Simulation summary

Calculations on potassium monouranate (Cmmm) with DFT-PBEsol (remark: without LO-TO splitting) yield a highest Γ-point phonon frequency of 685 cm^-1.
With MACE-MPA-0 (machine-learned potential), we obtain for Al5 Cu1 Ti4 (P4/mmm) (remark: without LO-TO splitting) a highest Γ-point phonon frequency of 285 cm^-1.
With DFT (r2SCAN), we obtain for Cs1 K1 Pd1 Si2 (P-6m2) (remark: without LO-TO splitting) a highest Γ-point phonon frequency of 669 cm^-1.
With DFT-PBEsol, we obtain for Cu2 Lu1 Mg1 (P4/mmm) (remark: without LO-TO splitting) a highest Γ-point phonon frequency of 248 cm^-1.